According to MS-B86bl, tetragonal MnIrCoAl [P4/nmm, tetragonal] (uniaxial [001] strain of +2.4%, laterally clamped) has a magnetic moment per atom of 1.1 μB/atom.

At the HLE17 level, RbCuInF6 [P-31c] shows a magnetic moment per atom of 0.1 μB/atom.